{"formula": "amorphous In-Ga-Zn oxide (In:Ga:Zn = 2:1:1)", "xc": "r²SCAN", "remark": "a learned potential made the glass", "fraction of O with CN = 2 [%]": 0, "fraction of O with CN = 3 [%]": 46, "fraction of O with CN = 4 [%]": 54, "fraction of O with CN = 5 [%]": 1}
{"formula": "amorphous In–Ga mixed oxide, In:Ga = 1:1 in at.%", "xc": "r²SCAN", "remark": "a learned potential made the glass", "fraction of O with CN = 2 [%]": 0, "fraction of O with CN = 3 [%]": 67, "fraction of O with CN = 4 [%]": 32, "fraction of O with CN = 5 [%]": 0}